Calculated properties

Crystal, Space group, Case, Functional, Remark, Result
monoclinic Zr3Hf2YN6, C2/m, -, r²SCAN, -, electronic density of states near the Fermi level (within about 0.4 eV) 0.293 states/eV per atom
monoclinic CuRbO2 (100) surface, C2/c, film thickness 9.6 Å, PBEsol, -, surface formation energy 0.50 J/m^2
monoclinic Zn4Au3Mg (010) surface, C2/m, film thickness 5.5 Å, HSE06, -, electronic density of states near the Fermi level (within about 0.2 eV) 0.319 states/eV per atom
monoclinic Mo2W2S5Te3, Pm, "Sb_Te defect (site 1 of 3), 1 out of 6", rVV10, -, calculated maximum bandgap in the neighbourhood of the Fermi energy 0.370 eV; calculated energy gap between occupied and unoccupied states 0.000 eV
Ca5InSi2, Fmmm, "neutral In-on-Si antisite, 32-atom cell", r²SCAN, "doubtful: the average over energy may be far from the value at the Fermi level itself, and can even change the other way", electronic density of states near the Fermi level (within about 0.4 eV) 0.585 states/eV per atom
triclinic RbCl3 (100) surface, P-1, film thickness 11.0 Å, r²SCAN, -, calculated bandgap energy 2.59 eV
rhombohedral Cd5S3Te2 (11-20) surface, R3m, film thickness 8.6 Å, HSE06, -, VBM depth below vacuum 6.04 eV
LiLuTe2, R-3m, "(11-20) surface, 6.3 Å film", PBEsol, -, CBM depth below vacuum 3.72 eV